Computed values

Zn2SnTe2Se2 (No. 3) (under 6 GPa) was studied in r²SCAN, where its lowest optical-branch frequency at the BZ center (negative for an imaginary mode) equals 48.02 1/cm. HgCdSe2 (No. 8) was studied in PBEsol, where its lowest optical-branch frequency at the BZ center (negative for an imaginary mode) equals 21.88 1/cm. BaPtSb2 (No. 10) was studied in PBEsol, where its lowest optical-branch frequency at the BZ center (negative for an imaginary mode) equals 72.35 1/cm, its λ equals 0.226 and its electronic MFP λ_e (T = 300 K) equals 17.07 nm. Sc2YAlN4 (No. 99) (at the lattice parameters of Sc2InAlN4) was studied in HSE06, where its lowest optical-branch frequency at the BZ center (negative for an imaginary mode) equals -169.9 1/cm. niobium diarsenide (NbAs2) (No. 12) ((100) plane strained biaxially by +3%) was studied in N12, where its lowest optical-branch frequency at the BZ center (negative for an imaginary mode) equals 125.1 1/cm. Within GFN1-xTB (tight binding), MgTi2O4 (No. 227) (uniaxially strained by -1% along [001]) is found to have a lowest optical-branch frequency at the BZ center (negative for an imaginary mode) of 67.75 1/cm. Within HSE03, Fr2AgGaF6 (No. 225) ((111) plane strained biaxially by +1.5%) is found to have a lowest optical-branch frequency at the BZ center (negative for an imaginary mode) of 53.80 1/cm. Within r²SCAN, CdPd2Cu (No. 225) is found to have a lowest optical-branch frequency at the BZ center (negative for an imaginary mode) of 138.0 1/cm.